Calculated properties

Mo3InC2 (space group P6_3/mmc, No. 194)
functional: HSE06
density of states within about 0.4 eV of the Fermi level: 0.562 states/eV per atom

Mn2Hf2CSi2 (space group I4/mmm, No. 139)
functional: r2SCAN
net moment: 0.4 μB/atom

Mn2Co3Si (space group P6_3/mmc, No. 194)
functional: PBEsol
transverse speed of sound in a polycrystal: 3.121 km/s
elastic Debye temperature: 462.7 K

Ba2BiNbO6 (space group C2/m, No. 12)
functional: PBEsol
remark: without LO-TO splitting
top optical phonon: 739 cm-1

Rb2Na2Cu2SbP (space group Pm, No. 6)
functional: PBEsol
volume: 26 Å³/atom

Au2Se (space group Pn-3m, No. 224)
functional: AM05
mean electron mass: 0.29 m_e

L12 PtNi3 (space group Pm-3m), +3% uniaxial strain along [110]
functional: r2SCAN
density of states within about 0.2 eV of the Fermi level: 1.177 states/eV per atom
mean Fermi velocity: 2.989 10⁵ m/s
spin polarisation near the Fermi level: -73.81 %
largest spin moment on one atom: 0.860 μB
energy relative to the unstrained cell: 6.617 meV/atom
uniaxial stress, positive in tension: 6.288 GPa

MgBe3SeTe3 (space group R3m, No. 160)
functional: PBEsol
energy of formation: -0.6 eV/atom